HISS predicts that a substitutional Zn impurity at the Ga site neighboring a vacancy on the N sublattice (Zn_{Ga}–V_{N}) in gallium nitride (net spin 1 μB at charge +1 and 0 μB at charge 0) (remark: one charge is never the lowest (negative U); such values missed their lab check) has a vertical luminescence energy for conduction-band electron capture, initial defect charge +1 of 1.69 eV, a vertical optical ionization energy, electron to the conduction band, initial charge state 0 of 3.71 eV, a photon energy of vertical emission on hole capture at charge 0, if radiative of 0.35 eV and a vertical optical transition energy for hole ionization at q = +1 of 2.37 eV.

HSE06-D3(BJ)//r²SCAN+rVV10 predicts that a neutral Sb atom on N's site in AlN(000-1) covered with H (H on three top atoms in four, 1.00 nm² cell) (remark: includes a rearrangement of the surface; its k-points omit Γ, so the gap may be too wide) has a calculated gap of the thin slab with its surface states (with Sb in the top atomic layer (a covered site)) of 3.42 eV, a highest occupied level of the slab (with Sb in the top atomic layer (a covered site), relative to vacuum) of -4.51 eV, a lowest unoccupied level of the slab (with Sb in the top atomic layer (a covered site), relative to vacuum) of -1.09 eV, a calculated gap of the thin slab with its surface states (with Sb in the top atomic layer (a threefold site)) of 3.75 eV, a highest occupied level of the slab (with Sb in the top atomic layer (a threefold site), relative to vacuum) of -4.78 eV and a lowest unoccupied level of the slab (with Sb in the top atomic layer (a threefold site), relative to vacuum) of -1.04 eV.

r²SCAN+rVV10 predicts that the AbC CbA-stacked ZrSSe/ZrSe2 heterobilayer with ZrSSe on top, ordered Se-Zr-S from the bottom (sites lettered from the bottom, anions in capitals, strained to a common lattice) (remark: not checked against measurements) has a total energy relative to the AbC AcB stacking of 70.13 meV per unit cell, an interlayer separation measured between the facing planes of atoms of 3.701 angstrom and a dipole potential step (upper vacuum relative to lower vacuum) of 94.5 mV.

DD-PBE0 on HSE06 geometries predicts that a substitutional Al impurity at the Ga site neighboring a substitutional Li impurity at the Ga site (Al_{Ga}–Li_{Ga}) in β-gallium(III) oxide (charge 0, spin 1, on the Ga site with 4 O at a mean 1.84 Å and the Ga site with 6 O at a mean 2.00 Å, about C1 symmetry) has a spin population summed over all Al atoms of -0.01 electrons, a spin population summed over all Ga atoms of -0.03 electrons, a spin population summed over all Li atoms of -0.01 electrons and a spin population summed over all O atoms of 2.05 electrons.

optB86b-vdW on r²SCAN geometries gives a substitutional Cu impurity at the Zr site (Cu_{Zr}) in zirconium disilicide (Cmcm) (remark: not checked against measurements) a defect formation energy of dissolved Cu, chemical potentials fixed by bulk Cu and bulk Zr of 3.61 eV.

r²SCAN ΔSCF on r²SCAN+rVV10 geometries gives a Si atom (in F2Si; bonded to 2 F, and to C and Si of the surface) of reacted SiF2 (turned into CH3F2Si (with CH3 from the slab, on Si)) on α-cristobalite SiO2(101) surface with 2.4 OSi(CH3)3 and 2.4 OH groups per nm² (coverage 0.61 per nm²) (remark: its lab check passed, but had no case like this; one of several forms of this termination; other products may be lower) a Si 2p3/2 core-level binding energy (CLBE, from the surface's pre-adsorption vacuum level, aligned to one measured peak) of 106.98 eV, a XPS chemical shift of Si 2p3/2 from the substrate component of -0.87 eV, an initial-state term of ΔEB(Si 2p3/2) relative to the substrate line of -0.67 eV and a Si 2p3/2 final-state shift vs. the substrate line of -0.20 eV.

r²SCAN+rVV10 gives interstitial Pd in Al4Sb3As (P-43m) (an ordered alloy) (remark: the spin is unsure; a lower state may be missing) a number of unpaired electrons per defect of charge +1 of 1, a number of unpaired electrons per defect of charge 0 of 0.0 and a Pd site-projected magnetic moment inside the PAW augmentation sphere, defect charge +1 of 0.30 μB.

LAK ΔSCF on r²SCAN geometries gives an O atom (bonded to 3 Al at 1.81 to 1.84 Å; 4.4 Å into the amorphous Al2O3 from the electrode's outer plane) in a stack of amorphous Al2O3 between Pt(111) electrodes (remark: atoms' shifts narrowly missed their lab check; one small model of the interface; the oxide's binding energies are probably too high) an O 1s CEBE (zero at EF, scale calibrated to one measured line) of 531.07 eV.

HSE06-D3(BJ)//r²SCAN+rVV10 gives the reaction O-Zr(C5H5)(NMe2)2* + H2O → O-Zr(C5H5)(NMe2)(OH)* + HNMe2 (co-reactant's ligand exchange; following O-H* + ZrCp(NMe2)3 → O-Zr(C5H5)(NMe2)2* + HNMe2; the grafted Zr is bonded to two O of the surface) on monoclinic HfO2(-111) ALD starting surface with 2.3 terminal hydroxyls and 2.3 bridging hydroxyls (OH) per nm² (1.31 nm² cell) (remark: r2SCAN+rVV10 missed its lab check on barriers; a higher saddle may lie on the way; the barrier may be largely the molecule's release from another site) an activation energy from the adsorbed state of 2.13 eV, a TS energy vs. separated reactants of 0.88 eV and an activation energy of the reverse reaction starting from the adsorbed products of 0.83 eV.

HSE06 on r²SCAN+rVV10 geometries gives Pca2₁ ZrO2 with 12.5% Sc on cation sites, compensated by vacancies on 3.12% of O sites (clamped to the polar phase's (111) plane at 0% biaxial strain, in its own lowest orientation, one quasi-random Zr28Sc4O62 cell) (remark: not checked against measurements; the polar phase is strongly distorted; the best-oriented polar phase is strongly distorted) a top of the occupied states relative to that of the polar orthorhombic Pca2_1 film, anion-aligned of 0.00 eV and a conduction band edge relative to that of the polar Pca21 film, with levels aligned at the anions of 0.00 eV.

binary-encounter-Bethe (BEB) theory on G0W0 levels//ωB97X-D3(BJ) gives gaseous GeCl2Br (name: bromodichlorogermyl radical) (remark: not checked against measurements) a total ionization cross section at an incident electron energy of 10 eV of 0.0333 Å², a total ionization cross section at an incident electron energy of 12 eV of 0.370 Å², a total ionization cross section at an incident electron energy of 15 eV of 2.46 Å², a total ionization cross section at an incident electron energy of 20 eV of 6.15 Å², a total ionization cross section at an incident electron energy of 30 eV of 10.8 Å² and a total ionization cross section at an incident electron energy of 50 eV of 14.0 Å².

RPBE//rev-vdW-DF2 predicts that Al/Cu-terminated θ-CuAl2(101) with adsorbed cyclo[CH2CH2CH2CHCH2CH2CHCH] (remark: the same calculation in rev-vdW-DF2 missed its lab check) has a formation energy w.r.t. CH4(g) + H2(g) of 8.84 eV.

HSE06 on r²SCAN geometries predicts that B-site P in the core of the 30° B-core Shockley partial in boron arsenide (F-43m) (Burgers vector 1/6⟨112⟩, line along ⟨110⟩, glide plane (111), core structure: glide set, with its core atoms paired along the line, one defect per 13.5 Å of line) (remark: not checked against measurements) has a lowest-formation-energy charge state in the dislocation core, EF at midgap of 1 e, a ground-state charge of the defect in bulk material away from the dislocation, EF at the middle of the band gap of 2 e, a +2/+1 charge-state transition energy in the bulk crystal, away from the dislocation, referenced to the bulk valence band edge of 1.01 eV and a +1/0 charge-state transition energy in the bulk crystal, away from the dislocation, referenced to the bulk valence band edge of 1.43 eV.

HISS gives a substitutional As impurity at the O site (As_{O}) in α-aluminum oxide (R-3c) (net spin 1 μB at charge 0 and 0 μB at charge -1) (remark: such barriers missed their lab check, and real ones can be far lower) a classical activation energy for electron capture at charge 0, from the CC diagram of 1.73 eV and a Marcus barrier for electron capture in charge state 0 of 1.75 eV.

r²SCAN ΔSCF on r²SCAN+rVV10 geometries gives a C atom (bonded to 3 H and C, and to Ti of the surface) of intact adsorbed SiH3(NiPr2) on bare TiSi2 (001) substrate (C54 phase) (coverage 0.64 per nm²) (remark: its lab check passed, but had no case like this; the thin slab distorts; the surface is metastable, as it has a lower form; a bond of the surface opens) a BE(C 1s) relative to the Fermi edge with single-line experimental calibration of 285.07 eV.

DD-RSH-CAM predicts that Pd on Zn's site in MgZnSe2 (P-4m2) (an ordered alloy) has a Pd–Se nearest-neighbour bond length for charge +1 of 2.46 angstrom, a Pd dopant offset from the lattice site at q = +1 of 0.01 angstrom, a Pd–Se nearest-neighbour bond length for charge 0 of 2.50 angstrom, a Pd dopant offset from the lattice site at q = 0 of 0.24 angstrom, a Pd–Se nearest-neighbour bond length for charge -1 of 2.50 angstrom and a Pd dopant offset from the lattice site at q = -1 of 0.46 angstrom.

HSE gives an O vacancy near the interface of amorphous Al2O3 on bixbyite In2O3(001) (5.1 Å into the amorphous Al2O3 from interface 2, at a site bonded to 3 Al) (remark: one site in one model; shallow levels aren't counted; a nearby site is lower; a lower state of another sort isn't counted; the defect moves or rebonds away from this site; a lower structure may be missing) a lowest-energy charge state throughout the gap of In2O3 (bixbyite) of 2 e.

LAK on r²SCAN geometries predicts that an O atom (bonded to 2 In and 1 Ga; 2.80 Å from the defect) at an O vacancy (charge +2; the missing O was bonded to 2 Ga and 1 Zn; nearest metals Zn at 2.2 Å, In at 2.5 Å, Ga at 2.7 Å, Ga at 3.0 Å and Zn at 3.2 Å) in amorphous In-Ga-Zn-O (In:Ga:Zn = 2:3:1) (remark: such values missed their lab check; a learned potential made the glass) has a nuclear quadrupole coupling constant C_Q of ¹⁷O of 5.79 MHz.

rev-vdW-DF2 gives the reaction Ir(EtCp)(chd)* + O* → Ir(cyclo[C(CHCH3)CHCHCHCH])(chd)* + OH* on Ir(211) precovered with 7.7 O per nm² (1.82 nm² cell, chd: 1,3-cyclohexadiene) a breaking C-H bond distance at the TS of 1.48 angstrom, a H···O distance in the TS geometry (bond making) of 1.19 angstrom, a ν_imag of the transition state (magnitude, slab frozen) of 1501 cm^-1, a net Bader charge of the adsorbate at the transition state of -0.17 e and a ZPE correction to Ea,fwd of -0.12 eV.

HSE predicts that interstitial H near the interface of Al2O3 on cation-terminated In0.5Ga0.5As(001) (4.4 Å into the amorphous Al2O3 from interface 1, the upper cation-terminated (001) face of In0.5Ga0.5As against Al2O3, bonded to 1 O at charge +1, bonded to 1 Al at charge -1) (remark: one site in one model; one charge is only metastable; not converged with the cell's size; its depth differs with its charge; this method missed its lab check; includes rebonding) has a mass-weighted atomic displacement on charge capture or emission, ΔQ (+1/-1) of 14.7 amu^½ Å.

DD-PBE0 on HSE06 geometries predicts that a substitutional Hg impurity at the Si site (Hg_{Si}) in zinc blende SiGe (an ordered alloy, charge -1, spin 1/2, about Cs symmetry, nucleus: Si with 4 Ge at 2.39 to 2.41 Å, 6.15 Å from the atom with the most spin, mean of 2 alike) (remark: sensitive to the k-mesh; the isotropic part lacks core polarization) has an isotropic ²⁹Si hyperfine parameter A_iso of -11.6 MHz and an axial component b of the ²⁹Si hyperfine tensor (A∥ = a + 2b) of -3.79 MHz.

HSE predicts that a substitutional O impurity at the C site neighboring a substitutional Sc impurity at the Si site (O_{C}–Sc_{Si}) in 4H-silicon carbide (on the hexagonal site of C and the quasi-cubic site of Si, net spin 0 μB at charge +1 and 1 μB at charge 0) (remark: from an extrapolated curve; such values missed their lab check) has a ΔE_rel at q = 0, initial geometry q = +1 of 0.87 eV and a mean number of phonons emitted (Huang–Rhys factor) on relaxing in charge state 0 from the charge +1 geometry of 21.

r²SCAN gives an Zr atom dissolved interstitially in amorphous W4N (relaxed from the largest voids, mean over sites) (remark: this method missed its lab check; a learned potential made the glass; other atoms move most in some hops; the glass settled further at some sites; single hops understate the barrier to diffusion) an activation energy of the lowest-barrier elementary jump of 2.48 eV and a dissolution energy at the saddle point of the lowest-barrier hop, relative to bulk Zr of 2.50 eV.

rev-vdW-DF2 gives the cleavage of SiH2Cl2* into SiHCl2* and H* on the (111) face of Ni/Si-terminated NiSi predosed with 1.3 iPr-amd per square nanometre (1.54 nm² cell, iPr-amd: N,N'-diisopropylacetamidinate) (remark: the saddle is mainly another motion than the bond's breaking) a breaking Si-H bond distance at the TS of 1.53 angstrom, a ν_imag of the transition state (magnitude, slab frozen) of 45 cm^-1, a net Bader charge of the adsorbate at the transition state of -0.15 e and a ZPE correction to Ea,fwd of -0.02 eV.

r²SCAN+rVV10 on rev-vdW-DF2 geometries predicts that an ordered monolayer of the alkyne C14H26 (Ge-H* + R-C≡CH → Ge-CH=CHR*, R = dodecyl) on H-capped Ge(111) (every first-layer Ge bearing a single H) (3.61 molecules per nm², 1 per cell) (remark: this kind of calculation missed its lab check; such changes were mostly too negative) has a coating-induced vacuum level shift without band bending of -0.87 eV.

HSE predicts that interstitial O near the interface of amorphous HfO2 on amorphous InGa3Zn2O8 (0.1 Å into the amorphous HfO2 from interface 2, bonded to 1 Hf + 2 O at charge +2, bonded to 2 Hf + 1 In at charge -2) (remark: one site in one model; a metastable level; not converged with the cell's size; this method missed its lab check; includes rebonding) has an ε_vert(-1→-2) − E_VBM(a-InGa3Zn2O8) of 3.53 eV, an E_relax after vertical transition (-1 → -2) of 2.09 eV and a mass-weighted atomic displacement on charge capture or emission, ΔQ (-1/-2) of 22.6 amu^½ Å.

GGA-PBEsol predicts that the band of the N-H stretch of weakly hydrogen-bonded NH bonded to Ru and Si (one mode per cell) at the reacting site after the step N-H* + RuCp2 → N-Ru(C5H5)* + CpH on β-Si3N4(0001) with NH2 and NH coverages of 6.0 and 6.0 nm⁻² (1.5 nm² cell) (remark: the product may have lower forms) has a mean internuclear distance r of the bonds taking part in the stretch of 1.023 angstrom.

ωB97M-V//r²SCAN+rVV10 gives the reaction Ni* + 2 F* + 2 Zn(C2H5)2(g) → Ni vacancy + Ni(C2H5)2(g) + 2 ZnF(C2H5)(g) at a top Ni atom (originally bonded to 5 F) on NiF2(110) surface (1.20 nm² cell) (remark: r2SCAN+rVV10 missed its lab check on which materials etch) an overall reaction energy per atom removed of 5.40 eV.

optB88-vdW on rev-vdW-DF2 geometries gives an ordered monolayer of the phosphonic acid C11H25O4P (R-PO(OH)2 → RPO3H* + ½ H2, R = 11-hydroxyundecyl) on bare Rh(111) (4.02 molecules per nm², 1 per cell) (remark: not checked against measurements) a monolayer formation energy per molecule from the uncoated substrate and the vapor (negative values favorable) of -2.94 eV.

ωB97X-D3(BJ) predicts that gaseous NbHEt4⁺ (doublet, rearranged, cation of: tetraethylhydridoniobium) has a shortest Nb–C interatomic distance of 2.119 angstrom.

HSE06 on r²SCAN geometries predicts that an In atom (bonded to 6 O at 2.09 to 2.47 Å) in In-Ga-O in the amorphous phase (In:Ga at. ratio 1:1) (defect-free, quenched sample 8) (remark: such values missed their lab check, which had only other elements; a learned potential made the glass) has a nuclear quadrupole interaction constant C_Q(¹¹⁵In) of 318 MHz.

HSE06 ΔSCF on r²SCAN+rVV10 geometries predicts that an O atom (bonded to C, and to 2 La of the surface) of intact adsorbed acetic acid on bare h-La2O3(0001) (coverage 0.83 per nm²) (remark: its lab check passed, but had no case like this; at best metastable, as a reacted form is lower; a little less sure, as it converged slowly) has an O 1s core-level binding energy (CLBE, from the surface's pre-adsorption vacuum level, aligned to one measured peak) of 534.86 eV.